We ran HSE on a Ga vacancy with added H near the interface of pseudomorphic Al0.25Ga0.75N on GaN(0001) (4.2 Å into the Al0.25Ga0.75N from interface 1, the Ga face, (0001), of GaN against Al0.25Ga0.75N) (remark: one site in one model; the defect moves or rebonds away from this site; not checked against measurements) and found that its energy required to remove the H atom to a free neutral atom at fixed defect charge +4 is 4.63 eV, its energy required to remove the H atom to a free neutral atom at fixed defect charge +3 is 4.13 eV, its energy required to remove the H atom to a free neutral atom at fixed defect charge +2 is 3.86 eV and its E_b vs. free H atom (E_F = E_V of GaN, positive when bound) is 4.63 eV.
When substitutional carbon (C_O) with additional hydrogen near the a-HfO2/a-InGa3Zn2O8 heterointerface (1.9 Å into the a-InGa3Zn2O8 from interface 1) is calculated with HSE (remark: one site in one model; includes a wider rearrangement of the stack; not checked against measurements), the energy required to remove the H atom to a free neutral atom at fixed defect charge +1 is 3.84 eV, the energy required to remove the H atom to a free neutral atom at fixed defect charge 0 is 2.39 eV and the energy required to remove the H atom to a free neutral atom at fixed defect charge -1 is 4.56 eV.
When a Si dangling bond (backed by three Si) with added H near the interface of SiO2 on Si0.75Ge0.25(001) strained to Si (d_int = 0.8 Å (in Si0.75Ge0.25, from interface #2)) is calculated with HISS (remark: one site in one model; a lower structure may be missing; the same calculation in HSE06 missed its lab check), the energy required to remove the H atom to a free neutral atom at fixed defect charge 0 is 3.43 eV, the E_b vs. free H atom (E_F = E_V of Si0.75Ge0.25, positive when bound) is 3.43 eV, the binding energy relative to an isolated H atom with the Fermi level at midgap of Si0.75Ge0.25 (positive = bound) is 3.43 eV and the H removal energy referenced to the free atom at E_F = E_v + E_g of Si0.75Ge0.25 (positive if bound) is 3.25 eV.
When a V_Si–H complex near the a-SiO2/a-InGaZnO4 interface (1.8 Å into the a-SiO2 from interface 1) is calculated with r²SCAN (remark: one site in one model; includes a wider rearrangement of the stack; a broken-symmetry spin state; not checked against measurements), the energy required to remove the H atom to a free neutral atom at fixed defect charge +2 is 4.40 eV.
We ran HSE on substitutional nitrogen (N_O) with additional hydrogen near the a-HfO2/a-In3GaZn2O8 heterointerface (0.5 Å into the a-In3GaZn2O8 from interface 1) (remark: one site in one model; includes a wider rearrangement of the stack; not checked against measurements) and found that its hydrogen binding energy (positive when bound, relative to the free atom) for E_F at the bottom of the conduction band of amorphous In3GaZn2O8 is 4.23 eV.
When N on O's site with added H near the interface of amorphous Al2O3 on amorphous InGaZn4O7 (2.2 Å into the amorphous InGaZn4O7 from interface 1) is calculated with r²SCAN (remark: one site in one model; includes a wider rearrangement of the stack; the passivant doesn't stay bonded at the defect; an unsure charge correction; not checked against measurements), the energy required to remove the H atom to a free neutral atom at fixed defect charge +4 is 3.48 eV.
We ran HISS on C on Si's site with added H near the interface of SiO2 on 4H-SiC(11-20) (2.3 Å into the 4H-SiC from interface 1) (remark: one site in one model; its depth differs with its charge; not checked against measurements) and found that its energy required to remove the H atom to a free neutral atom at fixed defect charge +1 is 3.59 eV and its binding energy of H relative to the gas-phase atom (Fermi energy at the valence-band maximum of 4H-SiC, positive if favourable) is 3.59 eV.
When near-interfacial V_O (H added) in Si4O5N2/Si(001) (4.7 Å into the a-Si4O5N2 from interface 1) is calculated with HSE (remark: one site in one model; the defect moves or rebonds away from this site; its rebonding leaves an atom further out short of a bond; not checked against measurements), the energy required to remove the H atom to a free neutral atom at fixed defect charge +1 is 3.14 eV and the energy required to remove H as a free atom with E_F at the top of the Si valence band is 3.14 eV.